* As vacancy near the Al$_{2}$O$_{3}$/Ga-terminated GaAs(001) interface, depth 7.6 Å into GaAs from interface 1 (top cation-terminated GaAs(001)/Al$_{2}$O$_{3}$ interface), bonded to 4 Ga: HISS (remark: one site in one model; one charge is only metastable; the same calculation in HSE06 missed its lab check) E(+2/+1) − E$_{V}$, with E$_{V}$ of GaAs -0.04 eV
* an As vacancy near the interface of pseudomorphic In0.5Ga0.5P on GaAs(001), 4.9 Å into the GaAs from interface 1, at a site bonded to 4 Ga: HISS (remark: one site in one model; a metastable level in HSE06; the defect moves or rebonds away from this site; not converged with the cell's size; the same calculation in HSE06 missed its lab check) E(-1/-2) − E$_{V}$, with E$_{V}$ of GaAs 1.25 eV, E(-2/-3) − E$_{V}$, with E$_{V}$ of GaAs 0.81 eV
* As vacancy near the interface of Al$_{0.25}$Ga$_{0.75}$As strained in-plane to the GaAs(001) lattice, 7.8 Å from interface 2 on the Al$_{0.25}$Ga$_{0.75}$As side, at a site with 1 Al and 3 Ga nearest neighbours: r²SCAN (remark: one site in one model; one charge is only metastable; the same calculation in HSE06 missed its lab check) E(+3/+2) − E$_{V}$, with E$_{V}$ of GaAs -0.23 eV, E(+3/+1) − E$_{V}$, with E$_{V}$ of GaAs -0.35 eV, E(+2/+1) − E$_{V}$, with E$_{V}$ of GaAs -0.47 eV
* arsenic vacancy near the interface of (110)-oriented GaAs with HfO$_{2}$, 3.1 Å into the GaAs from interface 1, the upper (110) face of GaAs against HfO$_{2}$, site bonded to 4 Ga: HSE (remark: one site in one model; a metastable level; the defect moves or rebonds away from this site; this method missed its lab check) E(+1/0) − E$_{V}$, with E$_{V}$ of GaAs 0.79 eV, (+1/0) charge transition level below the CBM of GaAs 0.46 eV, E$_{t}$ − E$_{v}$ (+1/0), a-HfO$_{2}$ 4.25 eV, E$_{C}$ − E$_{t}$ (+1/0, a-HfO$_{2}$) 1.31 eV, E(0/-1) − E$_{V}$, with E$_{V}$ of GaAs 0.38 eV, (0/-1) charge transition level below the CBM of GaAs 0.87 eV